Within r2SCAN meta-GGA, nitrogen replacing oxygen in wurtzite zinc oxide (charge-neutral, 1 unpaired spin) is found to have a distance of the nitrogen atom from its nominal lattice position of 0.00 Å.